TiOF in Pmmn by r²SCAN => plasma energy (minimum over polarisation directions) 0.54 eV, solar absorptance of a flat surface 50 %, plasmonic quality factor −ε_1/ε_2 at 633 nm 0.38, reflectivity R(λ = 633 nm) 57 %, visible light transmittance of a film 10 nm thick 71 %, absolute reflectance anisotropy between polarizations at 633 nm 63 points
rhombohedral Na2Li2CaP2 in R-3m by r²SCAN => magnetic moment 0.00 μB/atom
orthorhombic NaNbO2(OH)2 in Pnc2 by r²SCAN => volume per atom 10.3 A^3/atom
Y2MgH2 in I4/mmm by r²SCAN => volume per atom 18.2 A^3/atom
tetragonal KAuPo2 in P4/mbm by HSE => calculated direct band gap 1.18 eV
tetragonal BaAuTl3 in I4mm by r²SCAN => formation energy -0.41 eV/atom
orthorhombic NaHoTi2O6 in Pmc21 by r²SCAN => formation energy -3.37 eV/atom
IrTeI in C2/m, temperature: 300 by r²SCAN+rVV10 => highest directional κ_L at room temperature (r2SCAN+vdW) 16.6 W/m·K, lattice thermal conductivity anisotropy κ_max/κ_min at room temperature (dispersion-corrected r2SCAN) 13.1, directionally averaged lattice thermal conductivity κ_l at room temperature for a monoisotopic composition (Peierls–Boltzmann equation, r2SCAN) 10.31 W/m·K, mode-averaged phonon linewidth normalized by frequency at room temperature in r2SCAN with van der Waals corrections 0.5 %, 4ph scattering rate Γ_4ph normalised by the total rate for heat-carrying modes at room temperature (BTE with r2SCAN force constants) 5 %, phonon mean free path at which the normalized cumulative κ_L reaches 0.5 (BTE with r2SCAN, T = 300 K) 57.6 nm